First-principles data

With r²SCAN, we obtain for Al13 Ge2 Zr5 (space group I4/m, No. 87) an energy of formation of -0.49 eV/atom.